Calculated properties

At the HSE06 level, SnGeO3 [Cmcm] shows a density of 6.030 g/cm³, a mean distance to the nearest neighbour of 1.982 Å, a lattice constant a of 2.907 Å, a lattice constant b of 12.06 Å, a lattice constant c of 7.523 Å and a mean distance from the Sn site to its 8 nearest neighbours of 2.665 Å. According to PBEsol, Lu2RhCuGe4 [Amm2] has a density of 9.415 g/cm³, a mean distance to the nearest neighbour of 2.525 Å, a lattice constant a of 4.254 Å, a lattice constant b of 3.897 Å, a lattice constant c of 17.17 Å and a mean distance from the Lu site to its 15 nearest neighbours of 3.184 Å.